First-principles data

Calculations on a P dopant on an O site (P_O) in hafnium zirconate (P2_1) (at (0.43, 0.14, 0.37), Wyckoff 2a) with r2SCAN with HSE06 band edges (remark: further charges may be stable) yield a transition level above valence band (+3/+1) of 2.75 eV, a transition level below conduction band (+3/+1) of 2.95 eV, a transition level above valence band (+1/-1) of 3.20 eV and a transition level below conduction band (+1/-1) of 2.50 eV. With r2SCAN with HSE06 band edges, we obtain for O vacancy in Ag2Ti4O9 (C2/m) (site 4i at 0.48 0 0.14) a transition level above valence band (+2/0) of 1.61 eV, a transition level below conduction band (+2/0) of 1.57 eV, a transition level above valence band (0/-1) of 2.59 eV and a transition level below conduction band (0/-1) of 0.59 eV. Calculations on a N dopant on an O site (N_O) in strontium orthogermanate (Fddd) with HSE06 yield a transition level above valence band (+1/0) of 1.22 eV, a transition level below conduction band (+1/0) of 4.01 eV, a transition level above valence band (0/-1) of 2.95 eV and a transition level below conduction band (0/-1) of 2.28 eV. With DD-RSH-CAM, we obtain for a S dopant on an O site (S_O) in samarium(III) iodate (P2_1/c) (reduced coordinates (0.36, 0.66, 0.05), position 4e) (remark: 4f levels left out) a transition level above valence band (+1/0) of 3.15 eV and a transition level below conduction band (+1/0) of 3.31 eV. Calculations on interstitial Zr in RbZr2(PO4)3 (R-3c) with HSE06 (remark: further charges may be stable) yield a transition level above valence band (+4/+3) of 2.78 eV, a transition level below conduction band (+4/+3) of 3.55 eV, a transition level above valence band (+3/+2) of 4.19 eV, a transition level below conduction band (+3/+2) of 2.14 eV, a transition level above valence band (+2/+1) of 4.20 eV and a transition level below conduction band (+2/+1) of 2.12 eV. Calculations on a Sn dopant on an As site (Sn_As) in SbAsSe3 (Pnma) with r2SCAN+rVV10 with HSE06 band edges (remark: further charges may be stable) yield a transition level above valence band (+1/-1) of 0.72 eV and a transition level below conduction band (+1/-1) of 0.21 eV. Calculations on an Er dopant on a Ca site (Er_Ca) in SrCaMgSbAs (Cmc2_1) with HSE06 (remark: 4f levels left out) yield a transition level above valence band (+1/0) of 1.54 eV and a transition level below conduction band (+1/0) of 0.02 eV. Calculations on a Se antisite on the Cd site (Se_Cd) in Cd4Te3Se (P-43m) with HSE06 yield a transition level above valence band (+1/0) of 0.20 eV and a transition level below conduction band (+1/0) of 1.24 eV. Calculations on a W dopant on a Nb site (W_Nb) in magnesium metaniobate (Pbcn) with DD-RSH-CAM (remark: further charges may be stable) yield a transition level above valence band (+1/0) of 4.36 eV, a transition level below conduction band (+1/0) of 2.17 eV, a transition level above valence band (0/-1) of 5.19 eV, a transition level below conduction band (0/-1) of 1.35 eV, a transition level above valence band (-1/-3) of 5.71 eV and a transition level below conduction band (-1/-3) of 0.83 eV. Calculations on N on S's site in Y2S3 (Pnma) (site 4c at 0.12 0.25 0.94) with r2SCAN with HSE06 band edges yield a transition level above valence band (+1/-1) of 0.93 eV and a transition level below conduction band (+1/-1) of 0.52 eV. With r2SCAN with HSE06 band edges, we obtain for F on O's site in CaSeO4 (I41/a) a transition level above valence band (0/-1) of 3.16 eV and a transition level below conduction band (0/-1) of 2.62 eV. With r2SCAN with HSE06 band edges, we obtain for O vacancy in Ca3Al3NbSi2O14 (P321) (site 2d at 1/3 2/3 0.78) (remark: further charges may be stable) a transition level above valence band (+2/0) of 3.91 eV and a transition level below conduction band (+2/0) of 1.68 eV. With HSE06, we obtain for a Mn dopant on a Zn site (Mn_Zn) in K2Zn(H2P2O7)2·2H2O (P-1) (remark: further charges may be stable) a transition level above valence band (+2/+1) of 0.97 eV, a transition level below conduction band (+2/+1) of 6.17 eV, a transition level above valence band (+1/0) of 2.43 eV and a transition level below conduction band (+1/0) of 4.70 eV. Calculations on a H interstitial (H_i) in stannite-type Cu2HgSnTe4 with HSE06 yield a transition level above valence band (+1/0) of 0.39 eV and a transition level below conduction band (+1/0) of 0.00 eV. With HSE06, we obtain for a H interstitial (H_i) in barium titanium oxide Ba3Ti2O7 (Fmm2) a transition level above valence band (+1/-1) of 3.37 eV and a transition level below conduction band (+1/-1) of 0.49 eV. With HSE06, we obtain for P on S's site in β-GeS2 (P21/c) (site 4e at 0.07 0.17 0.6) a transition level above valence band (+1/0) of 1.52 eV, a transition level below conduction band (+1/0) of 1.95 eV, a transition level above valence band (0/-1) of 1.99 eV and a transition level below conduction band (0/-1) of 1.48 eV. With HSE06, we obtain for a S vacancy defect (Vac_S) in Ge2SiS4 (P2_1/c) (reduced coordinates (0.25, 0.54, 0.41), position 4e) (remark: further charges may be stable) a transition level above valence band (+2/0) of 1.03 eV and a transition level below conduction band (+2/0) of 2.01 eV. Calculations on a F dopant on a S site (F_S) in Ga2TeS2 (I4_1md) with HSE06 yield a transition level above valence band (+1/-1) of 1.62 eV and a transition level below conduction band (+1/-1) of 1.40 eV. With DD-RSH-CAM, we obtain for interstitial H in YSbSe3 (P21/m) a transition level above valence band (+1/-1) of 0.94 eV and a transition level below conduction band (+1/-1) of 0.51 eV. With r2SCAN with HSE06 band edges, we obtain for an O dopant on a S site (O_S) in cobalt indium tin sulfide Co3InSnS2 (R-3m) a transition level above valence band (+1/0) of 0.29 eV and a transition level below conduction band (+1/0) of 0.43 eV. Calculations on an O dopant on a N site (O_N) in calcium diazide (Fddd) (32h position, fractional coordinates 0.03, 0.31, 1.0) with r2SCAN with HSE06 band edges yield a transition level above valence band (+1/0) of 1.79 eV, a transition level below conduction band (+1/0) of 2.97 eV, a transition level above valence band (0/-1) of 2.55 eV and a transition level below conduction band (0/-1) of 2.21 eV. Calculations on F on O's site next to a vacancy of O in rutile SnO2 (P42/mnm) with r2SCAN yield a transition level above valence band (+3/+1) of 1.04 eV. With r2SCAN with HSE06 band edges, we obtain for a Si dopant on a P site (Si_P) in magnesium copper phosphide MgCuP (Pnma) a transition level above valence band (0/-1) of 0.01 eV and a transition level below conduction band (0/-1) of 0.48 eV. Calculations on a Sn antisite on the Te site (Sn_Te) in SrSnTeO6 (P312) with DD-RSH-CAM yield a transition level above valence band (-1/-2) of 3.88 eV and a transition level below conduction band (-1/-2) of 2.76 eV.